amorphous SiO2 with 4.1 OH per nm², surface O atom (bonded to Si, and to Si of the adsorbate; 0.4 Å below the adsorbate-free surface's top heavy atom) beside the adsorbed product of the step O-H* + Si(nPr)Cl3 → O-SiCl3* + C3H8, coverage 0.69 per nm²
functional: r2SCAN+rVV10
remark: one small patch, and a learned potential made the glass; the surface is metastable, as it has a lower form; the product may have lower forms
r(O-Si): 1.62 Å
O(surface)-Si(adsorbate) bond distance: 1.60 Å